[PET-OMAD-S (machine-learned potential)] BiIn₂Sb in R3m, +1.6% biaxial strain in the (0001) plane: volume = 37 Å³/atom
[DFT (PBE)] Fe₂MnNi in P2/m (remark: not the ground state): computed band gap E_g = 0.0 eV